According to RPBE//rev-vdW-DF2, the surface step MoO(CH₃)Cl₂* + H* → MoOCl₂* + CH₄* on the (110) face of molybdenum (remark: a bond is so stretched that an adsorbate may be little more than its pieces; a lower path, on which other bonds change too, may exist; the barrier may be far too high, as the path may not begin at the reactant's lowest pose; further bonds break past the saddle) has a transition-state energy relative to the separately adsorbed reactants of 1.70 eV. At the r2SCAN+rVV10//rev-vdW-DF2 level, the elementary step cyclo[C(C(CH)(CH₃))CHCHC(CH₂)CHCH]* + O* -> cyclo[C(C(C)(CH₃))CHCHC(CH₂)CHCH]* + OH* on the Ru(0001) surface (remark: the same calculation in rev-vdW-DF2 missed its lab check) shows a transition-state energy relative to the separately adsorbed reactants of 1.53 eV. At the optB88-vdW//rev-vdW-DF2 level, EtCp(ads) + O(ads) → cyclo[C(CHCH₃)CHCHCHCH](ads) + OH(ads) on Rh(111) (remark: the same calculation in rev-vdW-DF2 missed its lab check; the barrier may be too low, as DFT didn't follow the whole path) shows a transition-state energy relative to the separately adsorbed reactants of 1.08 eV. At the optB88-vdW//rev-vdW-DF2 level, the reaction Al(CH3CH(CH2)CH3)2* + ScCp2Cl* → Al(CH3CH(CH2)CH3)2Cl* + ScCp2* on Al/Sc-terminated Al3Sc(111) (remark: the same calculation in rev-vdW-DF2 missed its lab check) shows a transition-state energy relative to the separately adsorbed reactants of 0.50 eV. At the rev-vdW-DF2 level, the reaction Ir(MeCp)(chd)* + O* → Ir(cyclo[C(CH2)CHCHCHCH])(chd)* + OH* on Ir(111) precovered with 5.0 O per nm² (1.61 nm² cell, chd: 1,3-cyclohexadiene) (remark: this method missed its lab check on clean surfaces' barriers) shows a transition-state energy relative to the separately adsorbed reactants of 1.23 eV. At the r2SCAN+rVV10//rev-vdW-DF2 level, the reaction Al(C2H5)3Cl* + TiCpCl2* → Ti(C2H5)CpCl2* + Al(C2H5)2Cl* on Al-terminated γ-TiAl(110) (remark: the same calculation in rev-vdW-DF2 missed its lab check; the energy of spin polarization is rev-vdW-DF2's; a lower path, on which other bonds change too, may exist; only an estimate, as no saddle converged; the slab's lower magnetic state isn't used; further bonds break past the saddle) shows a transition-state energy relative to the separately adsorbed reactants of 1.58 eV.